Computed values

1. SiH3OC(CH3)(CHC(CH3)(O)) on Ru(10-11): optB88-vdW//rev-vdW-DF2 (remark: the same calculation in rev-vdW-DF2 missed its lab check; a lower, chelated state may have been missed; some starts fell apart, so it may be short-lived) E_ads (negative if bound) -1.21 eV, formation energy ΔEf with respect to gaseous CH4, H2O, SiH4 and H2 3.79 eV
2. formation of the Rh(CO)3⁺/Br⁻ ion pair in electron collisions with free RhBr(CO)3 molecules: r2SCAN-D4//ωB97X-D3(BJ) (remark: not checked against measurements) 0 K thermochemical limit for the reaction 7.61 eV
3. reaction Al(EtCp)Cl* → AlCl* + (EtCp)* on Al/Co-terminated CoAl(110): optB88-vdW//rev-vdW-DF2 (remark: the same calculation in rev-vdW-DF2 missed its lab check) activation barrier relative to the adsorbed reactant 0.47 eV
4. Mo(CO)6 adsorbed at the fluorinated (-111) face of monoclinic ZrO2, 18.0 F per square nanometre, non-dissociative adsorption, θ = 0.75 nm⁻²: r2SCAN+rVV10 (remark: the surface is metastable, as it has a lower form; a bond of the surface opens) substrate deformation energy E_def,sub 0.28 eV, adsorbate preparation energy 0.07 eV, E_int between the deformed adsorbate and surface -1.03 eV, nonlocal vdW term of the adsorption energy -0.45 eV
5. amorphous oxide with a metal composition of In:Ga:Zn = 3:1:2, O atom (bonded to 1 In, 1 Ga and 2 Zn at 1.87 to 2.15 Å), undefected host, quenched structure no. 1: HSE06 on r2SCAN geometries (remark: such values missed their lab check; a learned potential made the glass) ¹⁷O quadrupolar coupling constant C_Q 2.91 MHz
6. isolated neutral P–Nb atom pair, state: lowest found, energy reference: free atoms: scalar-relativistic MP2 (remark: not checked against measurements) potential energy of interaction with the atoms 0.6 Å apart 664.2 eV, potential energy of interaction with the atoms 0.7 Å apart 409.6 eV, potential energy of interaction with the atoms 0.8 Å apart 264.1 eV, potential energy of interaction with the atoms 0.9 Å apart 171.0 eV, potential energy of interaction with the atoms 1 Å apart 109.4 eV, potential energy of interaction with the atoms 1.1 Å apart 69.36 eV
7. Rh(111) with adsorbed CH3CHCHCH2: RPBE//rev-vdW-DF2 (remark: the same calculation in rev-vdW-DF2 missed its lab check) formation energy relative to CH4(g) and H2(g) 3.75 eV
8. interstitial H near the interface of amorphous Al2O3 on β-Ga2O3(-201), 4.0 Å into the β-Ga2O3 from interface 2, bonded to 1 O at charge +1, bonded to 2 Ga at charge -1: DFT-HSE06 (remark: one site in one model) total spin magnetisation in charge state -1 0.00 μ_B, shortest bond length of the H atom, to Ga, charge state -1 1.679 angstrom, net atomic charge on the H atom from IAO population analysis, charge state -1 -0.16 e
9. a Si dangling bond (backed by one Ge, one O and one Si) near the interface of HfO2/SiO2 on Si0.75Ge0.25(001) strained to Si, 0.6 Å into the Si0.75Ge0.25 from interface 1, the upper (001) face of Si0.75Ge0.25 against SiO2, total charge 0, reaction: Si• + H2S → Si-SH + H: HSE06 + transition-state theory with a kT/h prefactor (remark: one path at one site in one model; the released atom ends up bonded, not free; an end point may not be fully relaxed; more than one step, with one saddle converged; not checked against measurements) log10(kf/s⁻¹) with zero-point energy correction at 125 °C 8.3, log10(kf/s⁻¹) with zero-point energy correction at 400 °C 10.4
10. amorphous Al2O3 with 7.2 OH per nm², reaction C10H23OSi* + H* → C10H24OSi at a full inhibitor layer of (dimethylamino)dimethyl(octyl)silane (bound by SiMe2(nOct)(NMe2) + H* → SiC10H23* + C2H7N; 2.7 per nm²), 1.11 nm² cell: optB88-vdW//r2SCAN+rVV10 (remark: r2SCAN+rVV10 missed its lab check on layers' densities and losses; crowded by its periodic images; one patch of a glass that a learned potential made; the slab has a lower form) energy barrier to reaction 0.34 eV
11. gas-phase ligand exchange between ScBr3 and AlCl3 to form ScBr2Cl and AlBrCl2: ωB97M-V//ωB97X-D3(BJ) (remark: not checked against measurements) ΔH of reaction at 298 K 1.6 kJ/mol, reaction Gibbs energy ΔrG at 100 °C and 1 bar -5.9 kJ/mol, reaction Gibbs energy ΔrG at 200 °C and 1 bar -8.0 kJ/mol, reaction Gibbs energy ΔrG at 300 °C and 1 bar -10.0 kJ/mol, reaction Gibbs energy ΔrG at 400 °C and 1 bar -12.1 kJ/mol
12. surface reaction cyclo[CH(SiI2)CHCHCHCH](ads) → Cp(ads) + SiI2(ads) on tetragonal MoSi2(112) with Si termination: r2SCAN+rVV10//rev-vdW-DF2 (remark: the same calculation in rev-vdW-DF2 missed its lab check; the surface itself rearranges) activation barrier relative to the adsorbed reactant 1.28 eV
13. zinc blende Si0.5Ge0.5, Si self-interstitial (Si_{i}), chemically ordered alloy, most stable configuration at every charge state: DD-r2SCAN (remark: not checked against measurements) (0/+2) level relative to the valence band maximum 0.37 eV, pressure derivative of the (+2/0) level position above the valence-band maximum -3 meV/GPa, rate of change with pressure of EC − ET for the (+2/0) level -14 meV/GPa
14. silicon nitride (Si3N4) (P6_3/m), β-Si3N4 structure, equibiaxial tensile strain in the (11-20) plane, out-of-plane lattice relaxed: RPBE (remark: not checked against measurements; in r2SCAN an instability sets in before the peak; the crystal gives way abruptly) first-peak true stress of the perfect crystal in biaxial tension 46.0 GPa, biaxial engineering strain at peak stress 20 %
15. monoclinic (P21/c) ZrO2 with Al on 3.12% and Gd on 3.12% of cation sites and compensating vacancies on 1.56% of O sites, no applied stress, one SQS realization with cell contents Zr30AlGdO63: DFT-r2SCAN (remark: not checked against measurements) E − E_Pca2_1 -43.6 meV per formula unit
16. amorphous oxide with a metal composition of In:Ga:Zn = 5:1:3, In atom (bonded to 6 O; 3.84 Å from the defect) at an O vacancy holding one H (charge +1; as H on metal; the missing O was bonded to 3 In and 1 Zn; nearest metals In at 2.0 Å, In at 2.4 Å, In at 2.5 Å, Zn at 2.9 Å and In at 3.4 Å): HSE06 on r2SCAN geometries (remark: such values missed their lab check, which had only other elements; a learned potential made the glass; the structure isn't a minimum in HSE06) ¹¹⁵In C_Q -107 MHz
17. the gas-phase reaction NiCl2(NMe3) → NiCl2 + NMe3: a collision-limit estimate on r2SCAN-D4//PBE0-D3(BJ) (remark: not checked against measurements) common logarithm of an upper bound on the high-pressure-limit rate constant in s⁻¹ at 200 °C 2.5, common logarithm of an upper bound on the high-pressure-limit rate constant in s⁻¹ at 300 °C 5.0, common logarithm of an upper bound on the high-pressure-limit rate constant in s⁻¹ at 400 °C 6.8
18. gaseous GaMe2Et, name: ethyldimethylgallium: ωB97M-V//ωB97X-D3(BJ) vertical IP 9.12 eV
19. gaseous MoO(Si(OSiH3)3)Cl3: ωB97X-D3(BJ) (remark: a species has a lower, rearranged form) permanent dipole moment 1.27 D
20. Pd single atom on pristine 1T-phase TiS2 monolayer, free-standing: rev-vdW-DF2 on r2SCAN+rVV10 geometries (remark: the same calculation in r2SCAN+rVV10 missed its lab check) binding energy at the most stable site, relative to the free atom (positive = bound) 3.41 eV, saddle-point energy for passing through, measured from the free-atom limit -1.20 eV
21. gaseous SiH3Ph, name: phenylsilane: binary-encounter-Bethe (BEB) theory on Hartree-Fock orbitals with an ωB97M-V threshold (remark: not checked against measurements) electron-impact TICS at 10 eV 0.268 Å², electron-impact TICS at 12 eV 0.983 Å², electron-impact TICS at 15 eV 2.67 Å², electron-impact TICS at 20 eV 6.23 Å², electron-impact TICS at 30 eV 11.5 Å², electron-impact TICS at 50 eV 15.8 Å²
22. clean (101) facet of anatase-phase TiO2, ordered monolayer of the carboxylic acid C13H10O2 (R-COOH → RCOO* + H*, R = biphenyl-4-yl, H* on a surface anion), 5.17 molecules/nm², 2 per cell: r2SCAN+rVV10 on rev-vdW-DF2 geometries (remark: this kind of calculation missed its lab check; such changes were mostly too negative; protons moved, so the layer isn't quite the equation's product) work function shift relative to the uncoated surface, from the vacuum potential step in the absence of band bending -2.23 eV
23. In-Zn-O in the amorphous phase (In:Zn at. ratio 1:3), O atom (bonded to 2 In and 2 Zn at 2.04 to 2.21 Å), undefected host, quenched structure no. 2: HSE06 on r2SCAN geometries (remark: such values missed their lab check; a learned potential made the glass; the sign means little, as η is near 1) ¹⁷O quadrupolar coupling constant C_Q -2.91 MHz
24. interstitial H in amorphous InGaZnO4 (cooled at 270 K/ps), charge -1, as a hydroxyl whose O is bonded to In at 2.09 Å, In at 2.15 Å, with the next O 1.6 Å from H: DFT-r2SCAN (remark: a learned potential made the glass; this method's wavenumbers just missed their lab check) harmonic vibrational frequency of the O-H stretch 2842 cm⁻¹, d(O–H) 1.008 angstrom, Bader net charge on hydrogen 0.62 e
25. ruthenium aluminide (RuAl) (Pm-3m), In incorporated on the Ru sublattice (In_{Ru}): RPBE + defect scattering theory (remark: not checked against measurements) dρ_0/dc (c → 0) 6.17 μΩ cm per at.%
26. Mo(OH)(a) → Mo(a) + OH(a) on the Mo5Si3(110) surface terminated by Si: rev-vdW-DF2 (remark: this method puts whole depositions too far uphill) energy of reaction with all species adsorbed separately 0.68 eV
27. clean (001) surface of β-Mo2N, surface Mo atom (bonded to 2 N; 0.4 Å below the surface's top heavy atom; one of 8 alike): RPBE ΔSCF on r2SCAN+rVV10 geometries (remark: its lab check passed, but had no case like this) Mo 3d5/2 CLS relative to the substrate component -0.24 eV
28. Pd2Si (P-62m), randomly placed Pd vacancies, 5.8 per 100 lattice sites, or 9% of the Pd sites: r2SCAN on PBEsol geometries (remark: a cell changed shape, which a film might not allow) density of states at the Fermi level 0.20 states/(eV atom)
29. the 180° domain wall on (31-40) in wurtzite AgI, an IDB* with a kink every 3½ cells, whose step moves those kinks: DFT-r2SCAN (remark: not checked against measurements) domain wall formation energy per unit area 23.1 mJ/m², Ea for one-step motion of the whole domain wall, per unit area 15.6 mJ/m², polarization jump across the domain wall 42.5 μC cm⁻²
30. Si (001) (2×1 phase, H-capped elsewhere), band of the bend of GeH bonded to Cl and two Si (the lower in wavenumber of 2 such; one mode per cell) at the reacting site before the step Cl* + H* → HCl(g) (with one atom from each of two neighbouring top atoms that aren't dimerised (GeH-Cl and GeH-H); each site atom also has an outer H), simulation cell of 2.4 nm²: rev-vdW-DF2 (remark: not checked against measurements) integrated IR absorption intensity per cell, polarised along the surface normal 0.0 km/mol
31. amorphous indium zinc oxide (1:1 In:Zn) with one O replaced by Cl, charge -1, as a chloride ion, with two electrons trapped near it, with Cl bonded to Zn at 2.33 Å, Zn at 2.38 Å, In at 2.71 Å: DFT-r2SCAN (remark: a learned potential made the glass; in a larger cell the conduction band may take its electrons) highest harmonic wavenumber of the defect with the host atoms frozen 261 cm⁻¹, Bader charge of that Cl -0.70 e
32. dissociative electron ionisation of an isolated CFCl2I molecule giving neutral CFCl2, I⁺ and 2 outgoing electrons: B2GP-PLYP-D3(BJ)//ωB97X-D3(BJ) (remark: this method's mean absolute error is over its lab check's limit) 0 K thermochemical limit for the reaction 12.08 eV